Calculated properties

## Ru(0001), with a quarter layer of O in hcp hollows (2×2), intact adsorbed 3-hexyne, coverage 0.99 per nm²
r2SCAN on r2SCAN+rVV10 geometries results
adsorbate-modified work function: 4.14 eV

## clean Mo(110), reacted SiH3(NiPr2) (split into C6H16NSi (on Mo) and H (on Mo)), coverage = 0.89/nm2
r2SCAN on r2SCAN+rVV10 geometries results
remark: other products may be lower
adsorbate-modified work function: 3.90 eV